Calculated properties

Formula; Space group; Method; Remark; Formation energy referenced to the P21/m phases of Ag₃SnSb and Cu₃SnSb [meV per atom]
Cu₃Ag₃Sn₂Sb₂; Pm; HSE06; doubtful: the cell and its end members may not have kept one structure; 21.41